oxidative addition reaction W(CO)5 + CH3CH2I → W(C2H5)I(CO)5 in the gas phase
functional: transition-state theory with Eckart tunneling on r2SCAN-D4//ωB97X-D3(BJ)
remark: the same calculation in ωB97M-V missed its lab check on rates; may be far slower at low pressure; backside and radical paths weren't searched
log10 of the rate constant in cm³ molecule⁻¹ s⁻¹ (100 °C, high-pressure limit): -20.6
log10 of the rate constant in cm³ molecule⁻¹ s⁻¹ (200 °C, high-pressure limit): -19.4
log10 of the rate constant in cm³ molecule⁻¹ s⁻¹ (300 °C, high-pressure limit): -18.6
log10 of the rate constant in cm³ molecule⁻¹ s⁻¹ (400 °C, high-pressure limit): -18.0

reaction of Nb(CH3)3Cl2 with HCl to form Nb(CH3)2Cl3 and CH4 in the gas phase
functional: transition-state theory with Eckart tunneling on ωB97M-V//ωB97X-D3(BJ)
remark: this method missed its lab check on rates
log10 of the rate constant in cm³ molecule⁻¹ s⁻¹ (100 °C, high-pressure limit): -19.6
log10 of the rate constant in cm³ molecule⁻¹ s⁻¹ (200 °C, high-pressure limit): -18.3
log10 of the rate constant in cm³ molecule⁻¹ s⁻¹ (300 °C, high-pressure limit): -17.3
log10 of the rate constant in cm³ molecule⁻¹ s⁻¹ (400 °C, high-pressure limit): -16.6